Ga2Li2S3Te (#5) | MACE-MPA-0 (machine-learned potential) | bulk modulus B 36 GPa
Ta2SrK2O7 (#139) | LDA | effective mass of electrons 0.41 m_0
NbW4V5 (P4/mmm) | PBEsol | volume per atom 14.4 A^3/atom
ReCs3H6 (#225) | SCAN (remark: doubtful: it includes the strain energy of another functional's geometry) | formation energy per atom -0.10 eV/atom
SrCaSTe (#160) | PBEsol | low-frequency dielectric constant 12.4
CoRuMoNb (#216), -1.2% uniaxial strain along [111] | PBEsol | volume per atom 14.0 A^3/atom
BiSnPd2Au (#156) | PBEsol | formation energy per atom -0.01 eV/atom
Fe3Pt4Si (I4/mmm) | PET-OMat-S (machine-learned potential) (remark: without LO-TO splitting) | top zone-centre optical mode 298 1/cm
Nb2Ca3O8 (#166) | LDA (remark: doubtful) | directional harmonic mean hole mass ⟨1/mh*⟩⁻¹ 1.884 m_0
Ca6Si2NF (#225) | PBEsol | volume per atom 21.1 A^3/atom
AgSrBaSb (#216) | r2SCAN+rVV10 | formation energy per atom -0.82 eV/atom
AuV (#11) | TM | volume per atom 15.3 A^3/atom